- (11-20) CdSnS2 surface (P63mc), 10.2 Å film: DFT-HSE06 E_vac − E_VBM 5.68 eV
- LiGaSi2O6 (C2/c), (001) surface, 7.4 Å film: HISS E_vac − E_VBM 8.03 eV